compound, symmetry, method, formation energy per atom [eV per atom]
Zr5Sn3N, "P63/mcm, no. 193", r²SCAN, -0.95
Li2TcO3, "C2/c, no. 15", r²SCAN, -2.00
MgMnNiGa, "F-43m, no. 216", PBE, -0.08
LaAlH6, "R-3m, no. 166", HSE06, -0.40